Computed values

Calculations on oxygen vacancy near the a-Al2O3/a-SiO2 interface (4.4 Å into the amorphous Al2O3 from interface 1, at a site bonded to 3 Al) with HISS (remark: one site in one model; shallow levels aren't counted; a lower structure may be missing) yield a stable charge state at the VBM of amorphous Al2O3 of 2 e and a defect charge state with the Fermi level at the conduction band edge of amorphous Al2O3 of -2 e.